DFT results

crystal; symmetry; case; functional; remark; result
Sc4InBN6; P3m1; -; HSE03; -; theoretical smallest direct gap 1.548 eV
Pb3S2Se; Immm; +0.75% [100] uniaxial strain; PET-MAD-S 1.6 (machine-learned potential); -; "energy relative to the unstrained cell 0.242 meV/atom; uniaxial stress, positive in tension 0.374 GPa"
InGaS3; C2/m; biaxially strained by +1% in the (100) plane; GGA-PBE; doubtful; hole mass (harmonic mean over directions) 1.184 m_e
ZrTiGe2; Pmma; under +4.5% shear between [010] and [001]; PET-OMat-S (machine-learned potential); -; "energy relative to the unstrained cell 1.731 meV/atom; shear stress 0.704 GPa"